{"formula": "NbMo", "sg": "Cmmm", "xc": "DFT-LDA", "density of states within about 0.2 eV of the Fermi level [states/eV per atom]": 0.597, "mean Fermi velocity [10⁵ m/s]": 8.088, "energy relative to the Cmm2 structure [meV/atom]": -14.57}
{"formula": "Sn3Sb2", "sg": "Pn-3m", "case": "on the lattice of Zn3Sb2", "xc": "r²SCAN", "remark": "doubtful: the k-mesh, or the interpolation on it, may be too coarse", "density of states within about 0.2 eV of the Fermi level [states/eV per atom]": 0.513}
{"formula": "C3Si5", "sg": "R3m", "xc": "GGA-PBE", "density of states within about 0.2 eV of the Fermi level [states/eV per atom]": 0.199}
{"formula": "orthorhombic ordered Zr0.5Ti0.5Si", "sg": "Pmc21", "case": "(001) in-plane biaxial strain of +2.4%", "xc": "PBEsol+SOC", "density of states within about 0.2 eV of the Fermi level [states/eV per atom]": 0.305}
{"formula": "orthorhombic V2TiNbSi4", "sg": "Pmmm", "case": "(010) in-plane biaxial strain of +2%", "xc": "GGA-PBE", "density of states within about 0.2 eV of the Fermi level [states/eV per atom]": 0.738}
{"formula": "rhombohedral NbSTe", "sg": "R3m", "case": "cell parameters taken from ReSTe", "xc": "rVV10", "density of states within about 0.2 eV of the Fermi level [states/eV per atom]": 1.621, "mean Fermi velocity [10⁵ m/s]": 1.391}
{"formula": "orthorhombic NbTiGe2Si2", "sg": "F222", "case": "cell parameters taken from TiVGe2Si2", "xc": "r2SCAN+rVV10", "density of states within about 0.2 eV of the Fermi level [states/eV per atom]": 0.229}
{"formula": "tetragonal NiFeB2", "sg": "I-4m2", "xc": "SCAN", "density of states within about 0.2 eV of the Fermi level [states/eV per atom]": 0.447, "spin polarisation near the Fermi level [%]": 12.54, "largest spin moment on one atom [μB]": 1.628}
{"formula": "PtTe2", "sg": "P-3m1", "xc": "AM05", "density of states within about 0.2 eV of the Fermi level [states/eV per atom]": 0.412, "mean Fermi velocity [10⁵ m/s]": 5.272}
{"formula": "orthorhombic ordered Ta0.5Nb0.5P", "sg": "Pmm2", "xc": "GGA-PBE", "density of states within about 0.2 eV of the Fermi level [states/eV per atom]": 0.188}
{"formula": "rhombohedral InAg", "sg": "R-3m", "xc": "GGA-PBEsol", "density of states within about 0.2 eV of the Fermi level [states/eV per atom]": 0.368}
{"formula": "NiAs-type aluminum monophosphide", "case": "(0001) in-plane biaxial strain of +1%", "xc": "GGA-PBEsol", "remark": "doubtful", "density of states within about 0.2 eV of the Fermi level [states/eV per atom]": 0.151, "energy relative to the unstrained cell [meV/atom]": 2.252}
{"formula": "rhombohedral Al2Cu5Pt", "sg": "R-3m", "xc": "GGA-PBE", "density of states within about 0.2 eV of the Fermi level [states/eV per atom]": 0.270}
{"formula": "MoTiSe2Te2", "sg": "P3m1", "xc": "LAK", "density of states within about 0.2 eV of the Fermi level [states/eV per atom]": 0.210}
{"formula": "tetragonal ordered Zr0.5Ti0.5N", "sg": "P4/mmm", "xc": "WC", "density of states within about 0.2 eV of the Fermi level [states/eV per atom]": 0.403, "mean Fermi velocity [10⁵ m/s]": 7.525}
{"formula": "rhombohedral HgPbTe2", "sg": "R-3m", "case": "at 4 GPa", "xc": "WC", "density of states within about 0.2 eV of the Fermi level [states/eV per atom]": 0.349, "mean Fermi velocity [10⁵ m/s]": 7.414}
{"formula": "Ta4WC5", "sg": "R-3m", "xc": "GGA-PBEsol", "density of states within about 0.2 eV of the Fermi level [states/eV per atom]": 0.397}
{"formula": "tetragonal ordered W0.5Mo0.5Ge0.5Si1.5", "sg": "P4mm", "case": "(001) in-plane biaxial strain of -2%", "xc": "GGA-PBE", "density of states within about 0.2 eV of the Fermi level [states/eV per atom]": 0.135}
{"formula": "NaMoO2", "sg": "R-3m", "xc": "GGA-PBEsol", "density of states within about 0.2 eV of the Fermi level [states/eV per atom]": 0.261, "mean Fermi velocity [10⁵ m/s]": 6.359}
{"formula": "dhcp aluminium", "case": "ε_biax = +3% in the (0001) plane, all other strains zero", "xc": "r²SCAN", "density of states within about 0.2 eV of the Fermi level [states/eV per atom]": 0.391, "mean Fermi velocity [10⁵ m/s]": 13.50, "energy relative to the unstrained cell [meV/atom]": 18.86, "mean in-plane stress, positive in tension [GPa]": 5.538}
{"formula": "Si3CSn2", "sg": "P3m1", "case": "+4.5% biaxial strain in the (0001) plane, other dimensions held", "xc": "GGA-PBEsol", "density of states within about 0.2 eV of the Fermi level [states/eV per atom]": 0.101, "energy relative to the unstrained cell [meV/atom]": 43.19, "mean in-plane stress, positive in tension [GPa]": 6.987}
{"formula": "NbRuCoAl", "sg": "P4mm", "case": "+2% uniaxial strain along [001]", "xc": "GGA-PBE", "density of states within about 0.2 eV of the Fermi level [states/eV per atom]": 0.831, "mean Fermi velocity [10⁵ m/s]": 2.626, "energy relative to the unstrained cell [meV/atom]": 4.544, "uniaxial stress, positive in tension [GPa]": 4.213}
{"formula": "rock-salt scandium(III) nitride", "sg": "Fm-3m", "xc": "GGA-PBE", "density of states within about 0.2 eV of the Fermi level [states/eV per atom]": 0.024}
{"formula": "tetragonal AgGeAs", "sg": "P42/mmc", "xc": "DFT-LDA", "remark": "doubtful", "density of states within about 0.2 eV of the Fermi level [states/eV per atom]": 0.244}